formula & system & method & mean H–Cu anchoring bond length, pre-kick [angstrom] & initial Bader charge of the H recoil atom [e] & average net atomic charge (Bader) per Cu atom bonded to it before the recoil is applied [e] \\
\hline
initially clean Cu(111) with 1.5 H atoms added per nm² & recoil ejection of H from the surface, outward normal impulse on an outermost hydrogen atom bound to the surface via 3 copper neighbors, 0.66 nm² simulation cell at 0 K & r2SCAN & 1.73 & -0.27 & 0.07 \\